[HSE06] Nb4AgSnC2 (11-20) surface [P-6m2, hexagonal], 6.3-Å-thick slab (remark: doubtful: it includes the strain energy of another functional's geometry): surface energy γ = 2.2 J/m2
[HSE06] InGeO3 [P-31m], (10-10) surface, 9.2 Å film: surface energy γ = 1.1 J/m2
[PBEsol] ZrPdIn2 (110) surface [P4/mmm, tetragonal], 4.5-Å-thick slab: surface energy γ = 1.3 J/m2
[vdW-DF2] TiCoNi2Al2 (010) surface [Cmmm, orthorhombic], 12.4-Å-thick slab (remark: doubtful: it includes the strain energy of another functional's geometry): surface energy γ = 1.1 J/m2
[PBEsol] Mg3Y3IrPt2 [P-62m], (10-10) surface, 12.6 Å film: surface energy γ = 1.3 J/m2
[HSE06] Ca3Ga2Ge2 (010) surface [Immm, orthorhombic], 6.7-Å-thick slab (remark: doubtful: it includes the strain energy of another functional's geometry): surface energy γ = 1.0 J/m2
[HSE06] NiAs-type cobalt monoantimonide (11-20) surface, 3.8-Å-thick slab (remark: doubtful: it includes the strain energy of another functional's geometry): surface energy γ = 0.6 J/m2
[r²SCAN] Sc2S2Te (010) surface [Immm, orthorhombic], 5.1-Å-thick slab: surface energy γ = 0.4 J/m2
[r2SCAN+rVV10] CoPt2 (100) surface [I4/mmm, tetragonal], 4.0-Å-thick slab (remark: doubtful: it includes the strain energy of another functional's geometry): surface energy γ = 2.5 J/m2
[PBEsol] Ga2AlP2Sb (010) surface [Cm, monoclinic], 4.0-Å-thick slab: surface energy γ = 0.6 J/m2
[PBEsol] Ga2BAs2Sb (100) surface [Imm2, orthorhombic], 7.8-Å-thick slab: surface energy γ = 0.7 J/m2
[r²SCAN] B11 TiAg (101) surface, 5.4-Å-thick slab: surface energy γ = 1.7 J/m2
[PET-OMat-S (machine-learned potential)] La2NiAgZn (001) surface [P2_1/m, monoclinic], 20.7-Å-thick slab: surface energy γ = 0.6 J/m2
[r²SCAN] Ag2Zn3Ga2 (100) surface [C2/m, monoclinic], 8.6-Å-thick slab: surface energy γ = 0.9 J/m2
[HSE06] Ag5Cu4 (010) surface [Fmmm, orthorhombic], 8.1-Å-thick slab (remark: doubtful: it includes the strain energy of another functional's geometry): surface energy γ = 1.0 J/m2
[r²SCAN] LaPd7As2 (100) surface [I4/mmm, tetragonal], 4.1-Å-thick slab: surface energy γ = 1.2 J/m2
[HSE06] CuZnGaSe3 (010) surface [Cm, monoclinic], 4.0-Å-thick slab: surface energy γ = 0.3 J/m2
[r²SCAN] SrLa2SnO6 [P21/c], (001) surface, 6.0 Å film: surface energy γ = 0.8 J/m2
[PBEsol] SnGeBi2Se5 (010) surface [Cm, monoclinic], 11.6-Å-thick slab: surface energy γ = 0.2 J/m2
[HSE03] PtNi2Cu3 (010) surface [Cm, monoclinic], 3.9-Å-thick slab (remark: doubtful: it includes the strain energy of another functional's geometry): surface energy γ = 1.3 J/m2
[MACE-MPA-0 (machine-learned potential)] Ti2Ni3Cu3 (10-10) surface [R32, rhombohedral], 5.9-Å-thick slab: surface energy γ = 1.8 J/m2
[PET-OMat-S (machine-learned potential)] MnCo5 (110) surface [P4/mmm, tetragonal], 6.9-Å-thick slab: surface energy γ = 2.6 J/m2
[r²SCAN] CsScS2 (11-20) surface [R3m, rhombohedral], 17.2-Å-thick slab: surface energy γ = 0.4 J/m2
[PBEsol] ordered Sc0.5Ga0.5N (010) surface [C2/m, monoclinic], 6.2-Å-thick slab (remark: doubtful: the cells may differ in a second way, such as a distortion that only some of them made, so their differences needn't come from the stated change): surface energy γ = 2.2 J/m2